Simulation summary

compound  space group  functional  result
TlPmGeBr6  P312  r2SCAN+rVV10  shortest Ge–Br distance 2.80 Å; shortest Pm–Br distance 2.87 Å; shortest Tl–Br distance 3.26 Å
Tl2Ba3PuO9  P-3m1  r²SCAN  shortest Pu–O distance 2.05 Å; shortest Tl–O distance 2.17 Å; shortest Ba–O distance 2.86 Å
Ti6VBi  Amm2  r²SCAN  shortest Ti–V distance 2.75 Å; dNN(Ti–Ti) 2.76 Å; shortest Ti–Bi distance 2.88 Å
Ba6Sr8Ir  R-3  r²SCAN  shortest Sr–Ir distance 2.95 Å; dNN(Sr–Sr) 4.15 Å; dNN(Ba–Ba) 4.35 Å
Ca5LaIn3  P63/mcm  r²SCAN  shortest Ca–In distance 3.19 Å; shortest La–In distance 3.61 Å; dNN(Ca–Ca) 3.63 Å
Sc6Au5Zn  Cmmm  r²SCAN  shortest Sc–Au distance 2.76 Å; shortest Sc–Zn distance 2.93 Å
Ba2CuPtO6  P-3m1  r2SCAN+U  shortest Cu–O distance 1.99 Å; shortest Pt–O distance 1.99 Å; shortest Ba–O distance 2.86 Å
ordered CsBr0.25Cl0.75  Cmmm  r2SCAN+rVV10  shortest Cs–Cl distance 3.44 Å; shortest Cs–Br distance 3.56 Å
LaAgSi  P63mc  r²SCAN  shortest Ag–Si distance 2.58 Å; shortest La–Si distance 3.27 Å
K5As4  C2/m  r2SCAN+rVV10  dNN(As–As) 2.41 Å; shortest K–As distance 3.39 Å
Bi11Co2O20  P1  r2SCAN+U  shortest Co–O distance 1.76 Å; shortest Bi–O distance 2.05 Å
Fe4(C2O4)(PO4)2·2H2O  P21/c  r2SCAN+U+rVV10  shortest H–O distance 0.98 Å; shortest C–O distance 1.25 Å; shortest P–O distance 1.53 Å; shortest Fe–O distance 2.01 Å